DFT (r2SCAN) run on L12-ordered Fe₃Pt, lithium dopant on an iron site, site fraction 1/24 (remark: doubtful: the cells may differ in a second way, such as a distortion that only some of them made, so their differences needn't come from the stated change) finished: substitution energy = -0.3 eV
SG4 run on monoclinic Pb₂CdSnTe₄ (P2/m, #10) finished: G_VRH = 21.58 GPa, isotropic Young's modulus in the Voigt–Reuss–Hill (VRH) scheme = 56.41 GPa, Poisson's ratio from the Hill-averaged bulk and shear moduli = 0.307
hybrid DFT (HSE06) run on SrMgPdGe2 (I-4m2), (100) surface, 6.4 Å film (remark: doubtful: it includes the strain energy of another functional's geometry) finished: specific surface energy = 1.0 J/m2
HISS run on MgCdZnSe3 (Imm2), (010) surface, 4.2 Å film finished: theoretical energy gap = 3.5 eV
DFT (r2SCAN) run on rutile SnO2 (P42/mnm), Sc substituting for Sn, 1 in 8 finished: unit cell dimension a = 4.778 angstrom, cell parameter along the c axis = 3.200 angstrom, ⟨d⟩ from the doped site to its 6 NNs = 2.098 angstrom, relative change in volume per atom = 0.760 %
DFT-LDA run on monoclinic Cu₅Sb (C2/m, #12), (010) face, 3.7 Å thick layer finished: specific surface energy = 1.7 J/m2
PBEsol+SOC run on CuMoO4-III (P-1), (010) surface, 4.8 Å film (remark: not the ground state; doubtful: it includes the strain energy of another functional's geometry) finished: specific surface energy = 0.4 J/m2
hybrid DFT (HSE06) run on rhombohedral RuCoNi₂ (R3̄m, #166), (112̄0) face, 7.6 Å thick layer finished: electronic density of states near the Fermi level (within about 0.2 eV) = 0.321 states/eV per atom, spin polarization near the Fermi level = -12.22 %, maximum local spin moment = 2.238 μ_B
DFT-LDA run on tetragonal V₂In (I4/mmm, #139), (110) face, 8.9 Å thick layer finished: work function Φ = 4.8 eV
hybrid DFT (HSE06) run on hexagonal W₂Fe₃P (P6₃/mmc, #194), (101̄0) face, 12.3 Å thick layer finished: net magnetization = 1.3 Bohr magnetons per atom
DFT (r2SCAN) run on tetragonal HfTiCu (P4/mmm, #123), zirconium dopant on a hafnium site, site fraction 1/8 finished: unit cell dimension a = 3.068 angstrom, cell parameter along the c axis = 10.79 angstrom, ⟨d⟩ from the doped site to its 12 NNs = 2.959 angstrom, relative change in volume per atom = 0.275 %
hybrid DFT (HSE06) run on tetragonal Y₂ScZn (P4mm, #99), (110) face, 7.3 Å thick layer finished: theoretical energy gap = 0.0 eV
PBEsol+DMFT run on tetragonal La₂Co₄Ge₃As (P4mm, #99), neutral germanium on the cobalt site (next to 2 As and 2 Ge), 30 atoms per supercell finished: maximum PM-phase persistent d-shell moment = 0.482 μ_B, largest instantaneous d-shell moment m_inst = 1.467 μ_B
HISS run on tetragonal Mg₃TiNi₄ (P4/mmm, #123) finished: electronic density of states near the Fermi level (within about 0.2 eV) = 0.340 states/eV per atom
r2SCAN+D3(BJ) run on monoclinic SnSb₃Te₆ (Cm, #8), 2D form, 2 layers thick finished: theoretical energy gap = 0.0 eV
N12 run on orthorhombic Ta₃NbC₂N₂ (Pmm2, #25) finished: electronic density of states near the Fermi level (within about 0.4 eV) = 0.523 states/eV per atom
hybrid DFT (HSE06) run on monoclinic Fe₂P₂O₇ (C2/m, #12), (010) face, 8.0 Å thick layer finished: net magnetization = 0.7 Bohr magnetons per atom
DFT (PBEsol) run on V12AuSi3 (Pmmm), Fe substituting for V (site 4 of 5), 1 in 24 finished: substitution energy = -0.1 eV
r2SCAN+SOC run on hexagonal CaPtGa (P6̄m2, #187), neutral gallium on the calcium site, 36-atom supercell, referenced to the pure elements (remark: doubtful: it includes the strain energy of another functional's geometry) finished: E_form = 1.7 eV
DFT-LDA run on monoclinic ZrTiSe₂Te₂ (P2/m, #10), 2D form, 1-layer finished: cleavage energy Ecl = 0.3 J/m2
vdW-DF3-opt2 run on monoclinic AgCu₉ (C2/m, #12), (100) face, 16.2 Å thick layer finished: work function Φ = 4.6 eV
DFT (PBEsol) run on TiSn4S5Se5, neutral S-on-Se antisite (site 5 of 5) in a sheet, 30-atom cell (remark: doubtful: it relaxed to a cell whose proportions differ from the given one's by over 8%) finished: ionization potential = 6.0 eV
MS-B86bl run on FeCu2Al4 (R-3m), (0001) surface, 13.2 Å film (remark: doubtful: it includes the strain energy of another functional's geometry) finished: specific surface energy = 1.4 J/m2
DFT (PBEsol) run on monoclinic InGa₃P₃As (Pm, #6), neutral phosphorus on the indium site, 32 atoms per supercell finished: theoretical largest gap near EF = 0.401 eV, theoretical energy of the lowest unoccupied state relative to the highest occupied state = 0.236 eV
DFT (r2SCAN) run on trigonal Ni₂Cu₇ (P3̄1m, #162), neutral vacancy on the nickel sublattice, Ni-rich case, periodic cell with 27 atoms finished: E_form = 1.2 eV
r2SCAN+SOC run on tetragonal LaRu₂Si₂N (I4/mmm, #139), (100) face, 6.1 Å thick layer finished: electronic density of states near the Fermi level (within about 0.2 eV) = 0.431 states/eV per atom
DFT (r2SCAN) run on SnGeBi4Te8 (P2/m), sheet, 1 layer finished: ionization potential = 5.1 eV
DFT (r2SCAN) run on V2Ru5Ir (Amm2), neutral Ir vacancy, 32-atom cell finished: average outward movement of the atoms coordinating the defect site = -0.020 angstrom, maximum atomic displacement in the host lattice = 0.128 angstrom
DFT (PBEsol) run on monoclinic Cu₄CoSn₂S₇ (C2, #5) (remark: not the ground state) finished: transverse sound velocity vt of the polycrystalline aggregate = 2.463 km/s, Debye temperature ΘD from the average sound velocity = 308.4 K
DFT (r2SCAN) run on rhombohedral Au₂Cu₃ (R3̄m, #166), (0001) face, 10.7 Å thick layer finished: electronic density of states near the Fermi level (within about 0.2 eV) = 0.268 states/eV per atom
SevenNet-0+D3(BJ) (machine-learned potential) run on Ga7AlAs7Sb (R3m), neutral Sb-on-Ga antisite (site 3 of 7), 48-atom cell, from the pure elements finished: E_form = 1.4 eV
DFT-LDA run on Y6ZnSe5 (C2/m), (010) surface, 6.1 Å film finished: work function Φ = 3.2 eV